First-principles data

RPBE + Boltzmann transport predicts that Ti2InC (P63/mmc) (remark: the same calculation in r2SCAN missed its lab check) has a phonon-limited electrical resistivity along a at 295 K of 9.24 μΩ-cm, an electrical resistivity due to phonon scattering at 295 K, current along c of 45.7 μΩ-cm and a directionally averaged electron-phonon resistivity at 295 K of 12.6 μΩ-cm. r2SCAN gives a Ga atom (with a share of the trapped electrons; neighbours O at 1.86, 1.87 and 1.90 Å; nearest metal In at 2.66 Å; 3.66 Å from the defect) at an O vacancy holding one H (charge -1; as H on metal; the missing O was bonded to 2 In and 1 Ga; nearest metals Ga at 1.7 Å, In at 2.1 Å, Zn at 2.7 Å, In at 3.4 Å and Zn at 3.5 Å) in amorphous InGaZnO_x (In/Ga/Zn molar ratio 4/2/3) (remark: not checked against measurements; a learned potential made the glass; it may ionize in a larger cell; metals trap two of the electrons, and in HSE06 such forms are almost never as stable as charge +1; includes a lasting rearrangement of the glass; without the cell's charged background, about 0.2 eV higher per unit of positive charge; with the core hole its sign may differ) a Ga 1s BE shift (initial state only) vs. mean Ga BE of the defect-free film of -0.05 eV and an initial-state chemical shift of the Ga 1s XPS binding energy from the same atom's defect-free value of -0.27 eV.